Relaxed structures from a DFT study of interstitial Cu in InAlP2 (P-4m2)

They can include metastable forms and reference structures, such as a clean host or a free molecule. Learned potentials proposed many of the starting structures, and made any amorphous part.

A periodic cell (Al12CuIn12P24, charge -1), relaxed in DD-RSH-CAM with forces of up to 0.10 eV/Å left:
49
Lattice="-4.0164 -8.0328 -5.6938 4.0164 -8.0328 5.6938 -8.0328 4.0164 5.6938" pbc="T T T"
Cu -2.758 -8.022 -3.795
Al -6.025 -5.934 -2.8
P -1.995 -12.085 -1.566
P -5.957 -8.02 -1.6
P -1.936 -8.023 -1.529
P -2.049 -3.981 -1.546
P -6.271 -4.026 -1.396
In -4.129 -4.014 -0.055
In -3.991 -12.055 -0.003
In -7.934 -8.03 -0.025
In -3.966 -8.021 -0.006
In -8.569 -4.012 0.368
P -0.036 -10.077 1.531
P -3.967 -10.039 1.533
P -3.946 -6.005 1.535
P 0.025 -5.995 1.505
P -3.956 -2.033 1.545
P 0.037 -2.005 1.515
P -0.023 -14.049 1.551
P -7.865 -6.122 1.602
P -7.88 -1.912 1.608
Al -5.994 -10.04 2.775
Al -9.891 -6.07 2.828
Al -1.957 -6.017 2.825
Al -1.953 -2.014 2.817
Al -9.918 -1.942 2.827
Al -2.012 -10.146 2.906
Al -5.898 -6.069 2.878
Al -5.91 -1.962 2.882
P -6.033 -12.064 3.957
P -1.972 -8.052 4.078
P 1.877 -8.036 4.053
P -5.962 -4.018 4.121
P -1.971 -4.014 4.127
P -5.96 -8.085 4.152
P -5.956 0.043 4.165
In -8.023 0.021 5.63
In -8 -8.058 5.658
In -0.039 -8.05 5.715
In -3.938 -8.044 5.667
In -7.95 -4.03 5.702
In -3.972 -4.027 5.69
P -4.035 -6.04 7.217
P 0.029 -6.031 7.233
P -4.003 -2.008 7.21
Al -2.004 -6.051 8.464
Al -6.055 -6.048 8.493
Al -6.017 -1.999 8.49
In -4.082 -4.007 11.124

A periodic cell (Al12CuIn12P24, net moment 1 μB), relaxed in DD-RSH-CAM:
49
Lattice="-4.0164 -8.0328 -5.6938 4.0164 -8.0328 5.6938 -8.0328 4.0164 5.6938" pbc="T T T"
Cu -3.981 -8.045 -2.877
Al -6.01 -6.002 -2.875
P -1.973 -12.059 -1.597
P -6.015 -8.034 -1.564
P -1.931 -8.03 -1.574
P -5.981 -4.012 -1.574
P -1.982 -4.011 -1.597
In -3.968 -12.058 -0.032
In -3.967 -8.029 0.043
In -7.988 -4.017 -0.028
In -3.97 -4.01 -0.026
P 0.034 -14.03 1.503
P -3.969 -10.062 1.531
P 0.034 -10.049 1.533
P -7.977 -6.016 1.53
P -3.967 -6.003 1.539
P 0.037 -6.022 1.533
P -7.983 -2.009 1.516
P -3.979 -2.006 1.522
P 0.039 -2.045 1.501
Al -5.98 -10.043 2.815
Al -1.967 -10.043 2.829
Al -9.973 -6.048 2.815
Al -5.98 -6.028 2.827
Al -1.962 -6.026 2.83
Al -9.974 -1.987 2.811
Al -5.985 -2.013 2.814
Al -1.988 -2.035 2.818
P -5.964 -12.054 4.097
P -5.97 -8.039 4.101
P -1.967 -8.035 4.111
P 2.026 -8.038 4.088
P -5.975 -4.017 4.105
P -1.962 -4.024 4.119
P -5.98 0 4.09
In -7.987 -7.976 5.618
In -7.993 -0.067 5.615
In -3.971 -8.033 5.666
In 0.038 -8.037 5.663
In -7.929 -4.02 5.704
In -3.971 -4.018 5.664
In -4.037 -0.001 5.708
P -3.978 -6.025 7.213
P 0.036 -6.03 7.209
P -3.972 -2.019 7.224
Al -5.984 -6.027 8.5
Al -1.969 -6.024 8.498
Al -5.982 -2.011 8.503
In -3.979 -4.02 11.282

A periodic cell (Al12CuIn12P24, charge +2, net moment 1 μB), relaxed in DD-RSH-CAM:
49
Lattice="-4.0164 -8.0328 -5.6938 4.0164 -8.0328 5.6938 -8.0328 4.0164 5.6938" pbc="T T T"
Cu -4.009 -8.012 -2.865
Al -6.074 -5.978 -2.861
P -2.035 -12.044 -1.572
P -6.046 -8.018 -1.554
P -6.022 -3.998 -1.561
P -2.03 -3.991 -1.57
P -1.991 -8.013 -1.539
In -8.023 -3.996 -0.008
In -4.025 -4 -0.011
In -4.026 -8.016 0.077
P -0.003 -14.017 1.54
P -4.015 -10.05 1.547
P -8.015 -5.999 1.54
P -8.013 -1.99 1.53
P -4.029 -1.99 1.525
P -0.006 -2.017 1.539
P -0.006 -10.045 1.565
P -4.021 -5.985 1.554
P -0.008 -5.986 1.562
Al -6.022 -10.03 2.83
Al -2.024 -10.031 2.846
Al -9.998 -6.03 2.826
Al -6.024 -6.007 2.845
Al -2.026 -6.008 2.846
Al -9.988 -1.965 2.821
Al -6.021 -2 2.831
Al -2.06 -2.023 2.835
P -5.987 -12.039 4.107
P -5.996 -8.024 4.111
P -2.009 -8.019 4.115
P 1.97 -8.022 4.101
P -6.016 -3.999 4.123
P -2.014 -4.007 4.13
P -5.988 0.018 4.103
In -8.022 -7.962 5.585
In -8.016 -0.036 5.585
In -4.005 -8.015 5.68
In -0.019 -8.021 5.671
In -7.974 -4 5.7
In -4.018 -4.007 5.682
In -0.018 -4.002 5.675
In -4.056 0.011 5.732
P -4.005 -6.011 7.226
P -0.007 -6.013 7.212
P -4.006 -2.006 7.236
Al -5.998 -6.016 8.504
Al -2.004 -6.008 8.511
Al -6.007 -1.994 8.51
In -4.015 -3.999 11.241
